Calculated properties

compound	space group	case	theory	D(E) averaged from about 0.4 eV below to about 0.4 eV above EF [states/eV per atom]
CaIr2Sn2	P4/nmm	neutral Sn-on-Ir antisite (5-fold site), 30-atom cell	vdW-DF3-opt1	0.415